Computed values

AlPb2TaO6 in Fm-3m by r²SCAN => reciprocal of the direction-averaged inverse hole effective mass 0.463 m_e, G_H 100.7 GPa, VRH Young's modulus 257.0 GPa, ν (Hill average) 0.277, longitudinal sound speed in the polycrystalline material 5.745 km s⁻¹
CFN in Pmmn by r2SCAN+D3(BJ) => reciprocal of the direction-averaged inverse hole effective mass 2.607 m_e
Cd3Be5S4Se4 in P3m1, 16 GPa by PBEsol (remark: doubtful: the gap is so narrow that the bands may be inverted) => reciprocal of the direction-averaged inverse hole effective mass 0.273 m_e
half-Heusler TiPtGe in F-43m, under biaxial strain of -1.2% in the (110) plane by MS2 => reciprocal of the direction-averaged inverse hole effective mass 0.684 m_e, energy relative to the unstrained structure 4.464 meV per atom, mean in-plane normal stress in the tension-positive convention -3.640 GPa
TlVF8 in Amm2, -1% strain applied along the [001] axis by WC => reciprocal of the direction-averaged inverse hole effective mass 0.981 m_e
cubic perovskite lead metastannate in Pm-3m by PBEsol (remark: doubtful) => reciprocal of the direction-averaged inverse hole effective mass 1.414 m_e
Pb3S2Br2 in C2/m by MS1 => reciprocal of the direction-averaged inverse hole effective mass 0.398 m_e
KLaO2 in P63/mmc by mBJ (remark: doubtful) => reciprocal of the direction-averaged inverse hole effective mass 2.422 m_e